DFT results

Task: estimate the r2SCAN result for a TiP-type ZrAs(10-12) slab.
Answer: surface formation energy 1.42 J/m2

Task: estimate the r2SCAN result for a (102)-oriented surface of neodymium tantalum oxide (NdTa$_3$O$_9$) (#11).
Answer: surface formation energy 1.05 J/m2

Q: What does r²SCAN+rVV10 give for a (101)-oriented surface of hafnium cadmium antimonide (HfCd$_7$Sb$_{16}$) (#23)?
A: The surface formation energy is 0.48 J/m2.

Q: What does PBEsol give for a (102)-oriented surface of calcium nickel antimonide (Ca$_5$Ni$_2$Sb) (#140) (spin-unpolarized)?
A: The surface formation energy is 0.71 J/m2.

Task: estimate the r2SCAN result for a Ga$_2$SbP(102) slab (#122).
Answer: surface formation energy 0.69 J/m2

Q: What does r²SCAN+rVV10 give for a (12-30)-oriented surface of barium molybdenum telluride (BaMo$_3$Te$_3$) (#176) (remark: perhaps lowered by a distortion)?
A: The surface formation energy is 0.57 J/m2.

Task: estimate the r2SCAN result for a cubic CdSe(100) slab (#216).
Answer: surface formation energy 0.47 J/m2

Q: What does r2SCAN give for a (001)-oriented surface of strontium lanthanum tantalum oxide (Sr$_2$LaTa$_3$O$_{11}$) (#71)?
A: The surface formation energy is 0.58 J/m2.

Q: What does r2SCAN give for the (105) surface of LaIr2Si2 (I4/mmm)?
A: The surface formation energy is 1.63 J/m2.

Task: estimate the r²SCAN+rVV10 result for an intermetallic Ba$_5$In$_4$Bi$_5$(101) slab (#104).
Answer: surface formation energy 0.59 J/m2

Q: What does r2SCAN give for a (001)-oriented surface of gadolinium copper antimonide (GdCuSb$_2$) (#129)?
A: The surface formation energy is 0.76 J/m2.

Task: estimate the r²SCAN+rVV10 result for the (310) surface of Ta5W (C2/m).
Answer: surface formation energy 3.03 J/m2

Task: estimate the r²SCAN+rVV10 result for an intermetallic TaMo$_2$(105) slab (#139).
Answer: surface formation energy 3.75 J/m2

Task: estimate the r2SCAN result for the (201) surface of Pr2Pd2Ag (P4/mbm).
Answer: surface formation energy 0.93 J/m2

Q: What does r2SCAN give for an Y$_{12}$Bi$_3$AsO$_{28}$(101) slab (#12)?
A: The surface formation energy is 0.98 J/m2.

Task: estimate the PBEsol result for an intermetallic La$_3$Pd$_4$(11-20) slab (#148).
Answer: surface formation energy 1.03 J/m2

Task: estimate the r²SCAN+rVV10 result for a (130)-oriented surface of sodium iron oxide (Na$_3$Fe$_5$O$_9$) (#15).
Answer: surface formation energy 0.97 J/m2

Q: What does r2SCAN give for the (110) surface of Ag3GeO4 (C2) (remark: perhaps lowered by a distortion)?
A: The surface formation energy is 0.52 J/m2.

Task: estimate the r2SCAN result for a half-Heusler TaRhSn(111) slab (remark: may be polar).
Answer: surface formation energy 2.12 J/m2

Q: What does r²SCAN+rVV10 give for a GeC$_6$As$_2$H$_{18}$Cl$_4$(011) slab (#14)?
A: The surface formation energy is 0.13 J/m2.

Task: estimate the r2SCAN result for a (10-11)-oriented surface of platinum gallium boride (Pt$_9$Ga$_3$B$_4$) (#190).
Answer: surface formation energy 1.41 J/m2

Task: estimate the r2SCAN result for the (001) surface of Rb8Na15AgSb8Se32 (I-4).
Answer: surface formation energy 0.30 J/m2

Q: What does r2SCAN give for the (100) surface of Ru2Be2Ga (P4/mbm)?
A: The surface formation energy is 2.50 J/m2.

Task: estimate the r2SCAN result for a Sr$_2$ZnTeO$_6$(31-1) slab (#12).
Answer: surface formation energy 1.15 J/m2

Q: What does r2SCAN give for an intermetallic GdAl$_4$(011) slab (#74)?
A: The surface formation energy is 1.19 J/m2.

Q: What does r2SCAN give for an intermetallic BaIn$_2$(013) slab (#74)?
A: The surface formation energy is 0.64 J/m2.

Q: What does r2SCAN give for an intermetallic TaNb$_8$(301) slab (#139)?
A: The surface formation energy is 2.26 J/m2.

Task: estimate the r²SCAN+rVV10 result for the (02-21) surface of alpha-Hg (R-3m).
Answer: surface formation energy 0.49 J/m2

Task: estimate the r2SCAN result for a TiSiO$_4$(110) slab (#216).
Answer: surface formation energy 1.08 J/m2

Task: estimate the r2SCAN result for the (100) surface of MgTiGa2 (P4/mmm).
Answer: surface formation energy 1.19 J/m2

Task: estimate the r2SCAN result for a (100)-oriented surface of tantalum sulfide (TaS$_3$) (#12).
Answer: surface formation energy 0.04 J/m2

Task: estimate the r2SCAN result for the (01-12) surface of Fe7Ni2 (P-3m1).
Answer: surface formation energy 2.45 J/m2